Simulation summary

Task: estimate the transition-state theory with Eckart tunneling on ωB97M-V//ωB97X-D3(BJ) result for the gas-phase ligand-exchange reaction MoH(O)2Br + SiH4 → MoH2(O)2 + SiH3Br (remark: not checked against measurements).
Answer: log10 P_rxn (per collision, T = 100 °C, high-pressure limit) -16.3, log10 P_rxn (per collision, T = 200 °C, high-pressure limit) -13.7, log10 P_rxn (per collision, T = 300 °C, high-pressure limit) -12.0 and log10 P_rxn (per collision, T = 400 °C, high-pressure limit) -10.8

Q: What does transition-state theory with Eckart tunneling on ωB97M-V//ωB97X-D3(BJ) give for the gas-phase insertion SiH3N(CH3)2 + GeH2 → CH3N(CH3)SiH2GeH3 (remark: this method missed its lab check on rates; part of the path wasn't followed, so the barrier may be higher; overstated, as the saddle lies below the reactants; may be far slower at low pressure)?
A: The log10 P_rxn (per collision, T = 100 °C, high-pressure limit) is 0.0, the log10 P_rxn (per collision, T = 200 °C, high-pressure limit) is -0.2, the log10 P_rxn (per collision, T = 300 °C, high-pressure limit) is -0.8 and the log10 P_rxn (per collision, T = 400 °C, high-pressure limit) is -1.3.

Q: What does transition-state theory with Eckart tunneling on ωB97M-V//ωB97X-D3(BJ) give for the gas-phase ligand exchange Ti(CH3)2Cp2 + AlH3 → TiH(CH3)2Cp + AlH2Cp (remark: not checked against measurements)?
A: The log10 P_rxn (per collision, T = 100 °C, high-pressure limit) is -10.8, the log10 P_rxn (per collision, T = 200 °C, high-pressure limit) is -9.6, the log10 P_rxn (per collision, T = 300 °C, high-pressure limit) is -8.7 and the log10 P_rxn (per collision, T = 400 °C, high-pressure limit) is -8.1.

Task: estimate the transition-state theory with Eckart tunneling on ωB97M-V//ωB97X-D3(BJ) result for the gas-phase abstraction Co(EtCp)2 + CH3 → Co(cyclo[C(CHCH3)CHCHCHCH])(EtCp) + CH4 (remark: not checked against measurements).
Answer: log10 P_rxn (per collision, T = 100 °C, high-pressure limit) -7.7, log10 P_rxn (per collision, T = 200 °C, high-pressure limit) -7.0, log10 P_rxn (per collision, T = 300 °C, high-pressure limit) -6.5 and log10 P_rxn (per collision, T = 400 °C, high-pressure limit) -6.1